1. Zr$_{4}$N$_{3}$O (Cmmm, No. 65): r²SCAN+SOC V/N 12.1 Å3/atom